Calculated properties

Formula & Space group & System & Theory & Remark & Result \\
\hline
β-Si3N4 & - & arsenic-on-nitrogen substitution (AsN), charge -3, spin 1/2, on the N site with 3 Si at a mean 1.74 Å, about C1 symmetry, nucleus: Si with 3 N at 1.86 to 1.88 Å, 2.67 Å from the atom with the most spin & hybrid DFT (HSE06) & this charge is never the stable one & net spin on the atom (in its Voronoi cell) 0.114 electrons; net s spin on the atom (in its PAW sphere) -0.003 electrons; net p spin on the atom (in its PAW sphere) 0.026 electrons; net d spin on the atom (in its PAW sphere) 0.019 electrons \\
cubic RuAl & Pm-3m & free-standing 1.04 nm thick (100) film, thickness 7 atomic layers, two Al-terminated surfaces, plus an ordered top-side F adlayer, areal density 5.6 at./nm², T = 300 K, I ∥ [010] & PBEsol on rescaled r2SCAN geometries & not checked against measurements & ballistic conductance per width 12.1 G₀/nm; ballistic conductance per cross-sectional area 0.898 ×10¹⁵ S/m²; ratio to the bulk's ballistic conductance per area 0.701; ratio to the bulk's conductivity (at the same constant relaxation time) 0.580; ratio to the clean film's ballistic conductance (along the same crystal direction) 1.11 \\
wurtzite AlN & P63mc & hydrogen interstitial defect (H_i), net magnetization 0 μB (q = +1), 1 μB (q = 0), metastable geometry for q = 0 & HISS & one charge is never the lowest (negative U); such values missed their lab check & relaxation energy (charge +1, from the geometry of charge 0) 1.95 eV; Huang Rhys factor (charge +1, from the geometry of charge 0) 35; effective phonon energy (charge +1, along the +1/0 configuration coordinate) 53 meV; effective phonon energy (charge 0, along the +1/0 configuration coordinate) 42 meV; emission width at 0 K (hole capture at charge 0) 0.73 eV \\
Ti at the coincidence interface of Cu(111) with C-terminated 3C-SiC(-1-1-1) & - & one solute atom per 0.72 nm², matched at 13:9 surface cells, rotated by 13.9°, SiC strained by -1.4% and -1.4% & DFT-PBEsol & the same calculation in r2SCAN missed its lab check; an idealized interface, with no sites tried inside the SiC & Rice-Wang change in the work of separation per solute atom (negative if embrittling) (solute on the Cu fracture surface) 1.78 eV \\
gaseous (SiH2O)3 & - & name: cyclotrisiloxane & ωB97M-V//ωB97X-D3(BJ) & - & change in the cation's energy on relaxing from the neutral's geometry -0.17 eV \\
bare W(110) surface & - & Mo(CO)6 adsorbed on a full inhibitor layer of butyltrihydroxysilane (bound by Si(nBu)(OH)3 → SiC4H11O3* + ½ H2; 5.4 per nm²), less one molecule per cell,, lateral cell area: 1.48 nm² & transition-state theory on optB88-vdW//r2SCAN+rVV10 & not checked against measurements; the reference layer relaxed to a lower form; with estimated vibrations & Arrhenius activation energy of molecular desorption (250 °C) 0.66 eV; log10 of the rate constant of molecular desorption in s⁻¹ (150 °C) 8.6; log10 of the rate constant of molecular desorption in s⁻¹ (250 °C) 10.1; log10 of the rate constant of molecular desorption in s⁻¹ (350 °C) 11.1 \\
the gas-phase ion-pair formation e⁻ + GeCl2(CO) → GeCl2⁻ + CO⁺ + e⁻ & - & - & B2GP-PLYP-D3(BJ)//ωB97X-D3(BJ) & not checked against measurements & thermochemical threshold energy at 0 K 12.75 eV \\
NiSi2 & Fm-3m & randomly placed C atoms on Si sites, 2.9 per 100 lattice sites, or 4% of the Si sites & r2SCAN on PBEsol geometries & - & rough share of the projected density of states at the Fermi level (on Ni) 66 %; rough share of the projected density of states at the Fermi level (on Si) 32 %; rough share of the projected density of states at the Fermi level (on C) 3 % \\
hydroxylated monoclinic ZrO2(-111), with 4.5 bridging OH per nm² & - & reaction [C4H10O3P]H* + MoO2Cl2 → [C4H10O3P]MoOCl2(OH)* at a full inhibitor layer of butylphosphonic acid (bound by BuPO3H2 + OH* → PC4H10O3* + H2O; 4.5 per nm²), less one molecule per cell,, 1.33 nm² cell & optB88-vdW//r2SCAN+rVV10 & not checked against measurements; an unconfirmed saddle; the reference layer relaxed to a lower form & transition-state energy (relative to the separated reactants) 0.53 eV; activation barrier (from the adsorbed state) 1.29 eV \\
gaseous B(CH2tBu)Cl2 & - & name: dichloro(neopentyl)borane & binary-encounter-Bethe (BEB) theory on Hartree-Fock orbitals with an ωB97M-V threshold & not checked against measurements & peak total electron-impact ionization cross section 20.4 Å²; electron energy at the peak of the ionization cross section 74 eV \\
a-In–Ga–Zn–O with cation ratio In:Ga:Zn = 4:2:3 & - & O atom (bonded to 1 In and 2 Zn; to 1 In, 1 Ga and 2 Zn without the defect; 3.91 Å from the defect) at interstitial H (charge -1; as H on metal; nearest metals Zn at 1.7 Å, In at 2.0 Å, Zn at 2.4 Å, Ga at 3.2 Å and In at 3.2 Å) & DFT (r2SCAN) & not checked against measurements; a learned potential made the glass; usually not the lowest form at this charge; without the cell's charged background, about 0.2 eV higher per unit of positive charge; with the core hole its sign may differ & initial-state O 1s binding-energy shift (relative to its element's mean in the defect-free film) -0.60 eV; initial-state O 1s binding-energy shift (relative to the same atom without the defect) -0.30 eV \\
Mo(110), with half a layer of O in threefold hollows (2×1) & - & In atom (bonded to 3 C, and to O of the surface) of intact adsorbed InMe3, coverage 0.89 per nm² & r2SCAN on r2SCAN+rVV10 geometries & at best metastable, as a reacted form is lower & Bader charge of In (ground state) 1.27 e; Bader charge of In (with the core hole, counting its charge) 1.61 e; adsorbate's gain of Bader electrons with the core hole (which overstates the charge transfer) 0.33 \\
the gas-phase ion-pair formation e⁻ + Mo(CO)5(CNMe) → Mo(CO)5⁺ + CNMe⁻ (as loosely held pieces) + e⁻ & - & CNMe: methyl isocyanide & r2SCAN-D4//ωB97X-D3(BJ) & not checked against measurements & thermochemical threshold energy at 0 K 10.50 eV \\
tetragonal Mo2N & I41/amd & ruthenium-on-molybdenum substitution (RuMo), chemical potentials bounded by the elemental phases or spontaneous vacancy formation, competing compounds not considered & PBEsol on r2SCAN geometries & not checked against measurements; the host's order may not be its lowest; the perfect host can distort, which makes this less sure; may not be converged with the cell's size & solution energy (Mo-rich, Ru from bulk Ru) 0.49 eV; solution energy (N-rich, Ru from bulk Ru) 0.19 eV \\
H elimination from adsorbed cyclo[CH2CH2CH2CHCH] to adsorbed cyclo[CH2CH2CHCHCH] plus adsorbed H on the Si-terminated Mo3Si(110) surface & - & - & rev-vdW-DF2 & not checked against measurements & reaction energy (each species adsorbed separately) 0.28 eV \\
dissociation of gaseous Ir(C2H4)2 into Ir(C2H4) and C2H4 & - & - & B2GP-PLYP-D3(BJ)//ωB97X-D3(BJ) & not checked against measurements & bond dissociation energy at 0 K 2.30 eV \\
monoclinic InGaZnO4 & P2/m & indium vacancy (VIn), ordered-cation cell, In site, coordination number 6 (O), d_avg = 2.19 Å, M = 1 μB (q = -2), M = 0 μB (q = -3) & DFT (r2SCAN) & from an extrapolated curve; such values missed their lab check & relaxation energy (charge -2, from the geometry of charge -3) 0.34 eV; Huang Rhys factor (charge -2, from the geometry of charge -3) 6.6 \\
hydrogen-terminated diamond (111) surface with one H on each surface C & - & band of the C-H stretch of CH bonded to three C (3 modes per cell) at the reacting site after the step C-H* + SiMe3(NMe2) → C-SiMe3* + HNMe2, lateral cell size 0.9 nm² & rev-vdW-DF2 & the product may have lower forms & mean length of the stretching bonds 1.098 Å \\
bare Ru(0001) surface & - & tetrakis(dimethylamido)hafnium adsorbed, lateral cell area: 1.01 nm² & transition-state theory on rev-vdW-DF2//r2SCAN+rVV10 & this method missed its lab check on desorption; crowded by its periodic images & Arrhenius activation energy of molecular desorption (250 °C) 3.23 eV; log10 of the rate constant of molecular desorption in s⁻¹ (150 °C) -14.8; log10 of the rate constant of molecular desorption in s⁻¹ (250 °C) -7.4; log10 of the rate constant of molecular desorption in s⁻¹ (350 °C) -2.5; log10 of the rate constant of molecular desorption in s⁻¹ (450 °C) 1.1 \\
(101)-oriented alpha-cristobalite SiO2 with a silanol number of 4.9 OH/nm2 (all single silanols) & - & reaction O-SiH(NMe2)2* + NH2 → O-SiH(NMe2)(NMeCH2)* + NH3 (hydrogen abstraction by a radical; following O-H* + SiH(NMe2)3 → O-SiH(NMe2)2* + HNMe2; the grafted Si is bonded to one O of the surface), periodic cell with a 1.63 nm² cross section & transition-state theory on HSE06-D3(BJ)//r2SCAN+rVV10 with a ωB97M-V cluster correction & not checked against measurements; depends by tenths of an eV on whether the radical is hydrogen-bonded; depends on whether the radical takes a hydrogen bond & log10 of the rate of crossing the barrier in s⁻¹ (from the gas at 1 Torr, per free site, 100 °C) 0.2; log10 of the rate of crossing the barrier in s⁻¹ (from the gas at 1 Torr, per free site, 200 °C) 0.8; log10 of the rate of crossing the barrier in s⁻¹ (from the gas at 1 Torr, per free site, 300 °C) 1.2; log10 of the rate of crossing the barrier in s⁻¹ (from the gas at 1 Torr, per free site, 400 °C) 1.6; log10 of the rate constant of crossing the barrier in s⁻¹ (from the adsorbed state, 100 °C) 7.7; log10 of the rate constant of crossing the barrier in s⁻¹ (from the adsorbed state, 200 °C) 8.7 \\
gaseous YCp & - & name: (cyclopentadienyl)yttrium & PBE0-D3(BJ)//ωB97X-D3(BJ) & a ground state's spin is unsure & electronic energy of the triplet relative to the singlet 0.11 eV \\
amorphous Al2O3 with 7.2×10¹⁴ OH/cm² & - & reaction SiMe(NMe2)3 → SiMe(NMe2)2* + NMe2* (SiMe(NMe2)3 = tris(dimethylamino)(methyl)silane), lateral cell area: 1.11 nm² & HSE06-D3(BJ)//r2SCAN+rVV10 & r2SCAN+rVV10 missed its lab check on barriers; a lower path may exist; one patch of a glass that a learned potential made; the slab has a lower form & activation barrier (from the adsorbed state) 1.68 eV; transition-state energy (relative to the separated reactants) 0.58 eV \\
CF2 adsorbed on hydroxylated monoclinic HfO2(-111) with 2.3 × 10¹⁴ terminal and 2.3 × 10¹⁴ bridging OH per cm² & - & non-dissociative adsorption, θ = 0.76 nm⁻² & RPA@PBEsol//r2SCAN+rVV10 & not checked against measurements; at best metastable, as a reacted form is lower in r2SCAN+rVV10; a bond of the surface opens & adsorption energy (negative if bound) -1.28 eV \\
cubic InAs & F-43m & iron-on-indium substitution (FeIn) & r2SCAN+rVV10 with HSE06 band edges & this method missed its lab check & only stable charge 0.00 e \\
Be + Ga system (two neutral atoms in free space) & - & lowest-energy electronic solution found & scalar-relativistic r2SCAN & - & highest occupied orbital energy (1.4 Å apart) -5.36 eV; highest occupied orbital energy (1.5 Å apart) -5.13 eV; highest occupied orbital energy (1.6 Å apart) -4.94 eV; highest occupied orbital energy (1.8 Å apart) -4.63 eV; highest occupied orbital energy (2 Å apart) -4.31 eV; highest occupied orbital energy (2.2 Å apart) -4.05 eV \\
amorphous silicon oxycarbide with 9% C and no H (modelled as Si42C10O64) & - & one Ar atom & transition-state theory on rev-vdW-DF2 on r2SCAN+rVV10 geometries & not checked against measurements; the glass is a bond-switching model; uncertain by an order of magnitude or more; a real film may be far more permeable; in some cells the top is approximate, as no saddle converged & log10 of the permeability in mol/(m s Pa) (dilute gas, 200 °C, median over 5 cells) -25.7; log10 of the permeability in mol/(m s Pa) (dilute gas, 400 °C, median over 5 cells) -22.2; log10 of the permeability in mol/(m s Pa) (dilute gas, 900 °C, median over 5 cells) -18.7 \\
the gas-phase dissociation BF3(OH2)⁻ (in loosely held pieces) → BF2(OH2)⁻ (as loosely held pieces) + F & - & - & ωB97M-V//ωB97X-D3(BJ) & not checked against measurements & dissociation energy at 0 K 5.86 eV \\
(2×1)-reconstructed Si(100) surface with each dimer atom capped by one H & - & O atom (in C5H3F6O2; bonded to H and C; donating an H bond to O) of reacted hexafluoroacetylacetone (enol) (turned into C5H3F6O2 (with H from the slab, on Si)), surface coverage 0.85 nm⁻² & r2SCAN+rVV10 & other products may be lower & bond length O-H 0.97 Å; bond length O-C 1.34 Å; hydrogen-bond length from H to its acceptor (donated to O) 1.82 Å; height above the adsorbate-free surface's top heavy atom 3.4 Å \\
monoclinic YAl3N4 & Cm & copper-on-aluminum substitution (CuAl), ordered compound, not a random alloy, Wyckoff site 2a, 4 × N at d_avg = 1.96 Å & hybrid DFT (HSE06) & less sure for a partly filled d or f shell; the host's gap may be too narrow; this method missed its lab check & transition level above valence band (+3/-1) 0.80 eV; transition level below conduction band (+3/-1) 2.94 eV; transition level above valence band (-1/-2) 2.22 eV; transition level below conduction band (-1/-2) 1.52 eV \\
polar orthorhombic (Pca21) ZrO2 with Sc on 6.25% of the cation sites and compensating vacancies on 1.56% of the O sites & - & (111) film at +2% biaxial strain, one quasi-random Zr30Sc2O63 cell, uniform polarization reversal with the polar and spacer layers swapping roles & r2SCAN+rVV10 & this method missed its lab check; real films switch at far lower fields & intrinsic coercive field from the path's steepest slope (forward) 5.2 MV/cm; intrinsic coercive field from the path's steepest slope (backward) 4.6 MV/cm \\
amorphous In-Ga-Zn oxide (In:Ga:Zn = 3:1:2) & - & O atom (bonded to 2 In and 1 Ga; 3.06 Å from the defect) at an O vacancy holding two H (charge +2; as one H on metal and a hydroxyl; the missing O was bonded to 2 In and 1 Ga; nearest metals Ga at 1.8 Å, In at 2.2 Å, In at 2.4 Å, Ga at 3.4 Å and Zn at 3.5 Å) & DFT (r2SCAN) & not checked against measurements; a learned potential made the glass; without the cell's charged background, about 0.2 eV higher per unit of positive charge; with the core hole its sign may differ & initial-state O 1s binding-energy shift (relative to its element's mean in the defect-free film) -0.20 eV; initial-state O 1s binding-energy shift (relative to the same atom without the defect) 0.24 eV \\
clean Si0.75Ge0.25(001)-2×1, strained to the lattice of Si (−1.0%) & - & reaction SiH4(g) → SiH3* + H* (dissociative adsorption; SiH3 goes to the Ge atom and H to the Si atom) at the two atoms of one dimer (bare Si and bare Ge), 2.36 nm² cell & r2SCAN+rVV10 & one random arrangement of the alloy & length of the new Si-Ge bond in the product 2.37 Å; length of the new H-Si bond in the product 1.49 Å \\